Cs₃Au₂I (P4/mmm, #123) / DFT (LDA) / hole mass (harmonic mean over directions): 0.255 m_e / shear modulus (Hill average): 11.12 GPa / Young's modulus (Hill average): 28.28 GPa / elastic constant C11: 29.91 GPa / elastic constant C12: 13.51 GPa
PbCoF4 (C2/m) / DFT-PBEsol (remark: doubtful: two programs disagree under PBEsol) / hole mass (harmonic mean over directions): 6.975 m_e
strontium molybdate (SrMoO₄) (I4₁/amd, #141) / DFT-HSE06 (remark: doubtful: two programs disagree under PBEsol) / hole mass (harmonic mean over directions): 9.317 m_e
C₄H₃Cl₂NS (P2₁/c, #14), under 3 GPa pressure / r2SCAN+D3(BJ) / hole mass (harmonic mean over directions): 1.827 m_e
C₂H₆Zn (P2₁/c, #14), under 1 GPa pressure / rVV10 (remark: doubtful) / hole mass (harmonic mean over directions): 1.821 m_e
SrSbS₄ (P1̄, #2), biaxially strained by +1.5% in the (001) plane / DFT-PBEsol (remark: doubtful) / hole mass (harmonic mean over directions): 1.022 m_e
ZnSnAsP (I2₁2₁2₁, #24), uniaxial strain ∥ [100]: +3.6% / GLLB-SC / hole mass (harmonic mean over directions): 0.106 m_e
KLiSe (P4/nmm, #129) / DFT-PBEsol (remark: doubtful) / hole mass (harmonic mean over directions): 0.957 m_e
PbSrPBr (R3m, #160) / mBEEF / hole mass (harmonic mean over directions): 0.966 m_e
CsGeI2Br (Pmmm) / DFT-PBEsol / hole mass (harmonic mean over directions): 0.296 m_e
As2Se3 (C2/m), at 3 GPa / rev-vdW-DF2 (remark: doubtful: the gap is so narrow that the bands may be inverted) / hole mass (harmonic mean over directions): 0.173 m_e
barium molybdate (BaMoO₄) (I4₁/amd, #141) / DFT-r2SCAN (remark: doubtful) / hole mass (harmonic mean over directions): 2.715 m_e